Crystal	Symmetry	Functional	Result
C14H12N4	P-1	HSE	calculated direct gap Eg^dir 3.51 eV; calculated Eg (with SOC) 3.50 eV
RbCeMnTe3	Cmcm	HSE	calculated direct gap Eg^dir 2.48 eV